Simulation summary

SrSb$_{2}$ (P2$_{1}$/m), lanthanum at the strontium position (La$_\text{Sr}$), 1-in-8 replacement by GGA-PBEsol → N(E) within ~0.4 eV of E$_{F}$ 0.344 states/eV per atom
MgPtCu$_{4}$ (F$\bar{4}$3m), neutral platinum vacancy (V$_\text{Pt}$), 24-atom simulation cell by r²SCAN → N(E) within ~0.4 eV of E$_{F}$ 0.345 states/eV per atom
NiAg$_{8}$ (I4/mmm), neutral hydrogen interstitial defect (H$_\text{i}$), 27-atom simulation cell by rVV10 → N(E) within ~0.4 eV of E$_{F}$ 0.341 states/eV per atom
Fe$_{2}$CoGaC (P2/m) by GGA-PBEsol → N(E) within ~0.4 eV of E$_{F}$ 0.935 states/eV per atom, spin polarization near E$_{F}$ -32.84 %, largest single-site spin moment (m$_{max}$) 0.929 Bohr magnetons
La$_{2}$YBiTe$_{2}$ (C2) by BEEF-vdW → N(E) within ~0.4 eV of E$_{F}$ 0.764 states/eV per atom
Y$_{4}$AgSeS$_{2}$ (P2/m), chlorine at the sulfur position (Cl$_\text{S}$) (site 2 of 2), 1-in-8 replacement by GGA-PBEsol → N(E) within ~0.4 eV of E$_{F}$ 0.539 states/eV per atom
Sr4MgZn3 (Pmm2) by vdW-DF2 → N(E) within ~0.4 eV of E$_{F}$ 0.909 states/eV per atom
ordered Ta$_{0.125}$Nb$_{0.875}$As$_{0.125}$P$_{0.875}$ (P2), neutral niobium vacancy (V$_\text{Nb}$) (site 1 of 5), 32-atom simulation cell by r²SCAN+SOC → N(E) within ~0.4 eV of E$_{F}$ 0.385 states/eV per atom